Simulation summary

HISS run on V_O with added F near the a-Al₂O₃/a-InGaZnO₄ interface, d_int = 0.7 Å (in a-InGaZnO₄, from interface #2) (remark: one site in one model; a lower structure may be missing; not checked against measurements) finished: energy released on binding a free F atom, with the Fermi level at the valence-band maximum of amorphous InGaZnO₄ = 2.78 eV, dissociation energy for release of a free F atom, EF at midgap of a-InGaZnO₄ = 4.55 eV, binding energy of F relative to a free F atom (positive if bound), Fermi level at the CBM of amorphous InGaZnO₄ = 6.33 eV
HISS run on V_O with added F near the a-HfO₂/a-InGaZnO₄ interface, d_int = 1.0 Å (in a-InGaZnO₄, from interface #1) (remark: one site in one model; includes a wider rearrangement of the stack; not checked against measurements) finished: binding energy of F relative to a free F atom (positive if bound), charge state +1 before and after binding = 6.60 eV